Simulation summary

According to rev-vdW-DF2, the elementary step TiHF3* + * → TiF3* + H* on Al3Ti(110) with Al termination has a Ti-H distance in the transition state (breaking bond) of 3.09 Å, a magnitude of the transition state's imaginary frequency (rigid slab) of 372 cm-1, a net Bader charge on the adsorbate in the transition state of -2.20 e and a zero-point correction to the forward barrier of -0.09 eV.